bare (10-10) surface of GaN, ordered monolayer of the sulfonic acid C4H10O3S (R-SO3H → RSO3* + H*, R = butyl, H* on a surface anion)
functional: optB88-vdW on rev-vdW-DF2 geometries
remark: this kind of calculation missed its lab check
surface coverage that minimizes the energy per molecule (out of 2.43, 3.04 and 4.06): 3.04 molecules/nm²

bare (110) surface of NiAl, ordered monolayer of the phosphonic acid C10H6F17O3P (R-PO(OH)2 → RPO3H* + ½ H2, R = 1H,1H,2H,2H-perfluorodecyl)
functional: BEEF-vdW on rev-vdW-DF2 geometries
remark: this kind of calculation missed its lab check
surface coverage that minimizes the energy per molecule (out of 2.47, 2.89 and 3.46): 2.89 molecules/nm²

bare (10-10) surface of AlN, ordered monolayer of the carboxylic acid C13H26O2 (R-COOH → RCOO* + H*, R = dodecyl, H* on a surface anion)
functional: r2SCAN+rVV10 on rev-vdW-DF2 geometries
remark: this kind of calculation missed its lab check
surface coverage that minimizes the energy per molecule (out of 2.59, 3.24 and 4.32): 3.24 molecules/nm²

Ge(111), with one H on each top Ge atom, ordered monolayer of the alkene C8H8 (Ge-H* + R-CH=CH2 → Ge-CH2CH2R*, R = phenyl)
functional: r2SCAN+rVV10 on rev-vdW-DF2 geometries
remark: this kind of calculation missed its lab check
packing density with the lower energy per molecule (3.61 vs. 4.81): 3.61 molecules/nm²

clean rutile TiO2(110) slab, ordered monolayer of the thiol C11H25NS (R-SH → RS* + H*, R = 11-aminoundecyl, H* on a surface anion)
functional: rev-vdW-DF2
remark: this kind of calculation missed its lab check; sensitive to the slab's thickness; at one density or more, not every molecule is bonded to the surface; at one density or more, protons moved, so the layer isn't quite the equation's product
surface coverage that minimizes the energy per molecule (out of 2.61, 3.49 and 5.23): 2.61 molecules/nm²

clean silver (111) surface, ordered monolayer of the alkyne C14H26 (R-C≡CH → RCC* + ½ H2, R = dodecyl)
functional: optB88-vdW on rev-vdW-DF2 geometries
remark: this kind of calculation missed its lab check
surface coverage that minimizes the energy per molecule (out of 3.97, 4.63 and 5.56): 4.63 molecules/nm²

bare rutile GeO2(110), ordered monolayer of the phosphonic acid C8H19O3P (R-PO(OH)2 → RPO3H* + H*, R = octyl, H* on a surface anion)
functional: rev-vdW-DF2
remark: this kind of calculation missed its lab check; sensitive to the slab's thickness; at one density or more, not every molecule is bonded to the surface; at one density or more, a proton has passed between the heads, so the equation gives their average form
surface coverage that minimizes the energy per molecule (out of 2.8, 3.74 and 4.2): 2.80 molecules/nm²

clean ruthenium (0001) surface, ordered monolayer of the sulfonic acid C6H6O3S (R-SO3H → RSO3* + ½ H2, R = phenyl)
functional: BEEF-vdW on rev-vdW-DF2 geometries
remark: this kind of calculation missed its lab check
surface coverage that minimizes the energy per molecule (out of 3.17, 3.97 and 4.54): 3.97 molecules/nm²